First-principles data

## Co₂NiSi₂ (R3m, #160)
RPA@PBEsol results
remark: doubtful: it includes the strain energy of another functional's geometry
enthalpy of formation: -0.27 eV/atom

## CaAgSe2 (P4/mmm)
WC results
volume per atom: 22.6 A^3/atom

## In₅Ga₃P₄As₄ (Cm, #8)
hybrid DFT (HSE06) results
computed bandgap energy: 1.08 eV

## Mg₃NiO₄ (Cmmm, #65)
PET-OMat-S (machine-learned potential) results
shear modulus (VRH average): 108.6 GPa
Hill-averaged Young's modulus: 266.2 GPa
ω_max(Γ) of the simulation cell: 552.5 cm-1
ν_H: 0.226
polycrystalline longitudinal sound velocity: 8.493 km s⁻¹
polycrystalline shear wave velocity: 5.056 km s⁻¹

## Cd4MgIn3 (R-3m)
DFT (PBEsol) results
remark: without LO-TO splitting
ω_max(Γ): 156 cm-1

## Ru₃CoNiSi₅ (P4mm, #99), at 8 GPa
DFT (PBEsol) results
lattice parameter a: 2.867 angstrom
lattice constant c: 13.80 angstrom
crystallographic density D_x: 8.217 g/cm3
average nearest-neighbour interatomic distance: 2.433 angstrom
mean first-shell distance at the Si site: 2.591 angstrom

## TiMo₃S₂Se₆ (P3m1, #156)
r2SCAN+rVV10 results
DOS near E_F (about ±0.4 eV): 0.129 states/eV per atom

## RuPt (P4/mmm, #123), +3.38% shear strain between [001] and [100]
PET-OMAD-S (machine-learned potential) results
remark: without LO-TO splitting
ω_max(Γ): 215 cm-1

## Ca2AlO4 (I4/mmm)
DFT (r2SCAN) results
lattice parameter a: 3.679 angstrom
lattice constant c: 11.86 angstrom
crystallographic density D_x: 3.539 g/cm3
average nearest-neighbour interatomic distance: 1.994 angstrom

## Mn₂AgAl₃ (P4/mmm, #123)
PET-OMat-S (machine-learned potential) results
enthalpy of formation: -0.23 eV/atom

## RbKCdO₂ (I4mm, #107), +1.5% biaxial strain in the (001) plane
MACE-MPA-0+D3(BJ) (machine-learned potential) results
volume per atom: 23.9 A^3/atom

## ZnInN (P4/nmm, #129)
MVS results
computed bandgap energy: 0.00 eV

## Ni9Al2Si (P4/mmm)
DFT (r2SCAN) results
DOS near E_F (about ±0.4 eV): 0.894 states/eV per atom

## PtPbH₆ (R-3m, #166)
DFT (r2SCAN) results
CBM effective mass: 0.37 m_e

## Sn₂As₂Te₅ (P-3m1, #164), -1.5% biaxial strain in the (0001) plane
r2SCANh results
remark: doubtful
computed bandgap energy: 0.46 eV

## MnPd5Si (P4/mmm), +2.4% biaxial strain in the (001) plane
TPSS results
net spin moment: 0.60 μB per atom